First-principles data

Cd4Mg3S2Se5 in R3m, -1.2% biaxial strain in the (11-20) plane; HSE06 hybrid DFT; lattice parameter c: 66.34 angstrom; density: 5.607 g/cm3; mean distance to the closest neighbouring atom: 2.710 angstrom; min. S–1NN distance: 2.623 angstrom; longest S bond length in the first coordination shell: 2.755 angstrom; strain component in the direction normal to (11-20): 0.944 %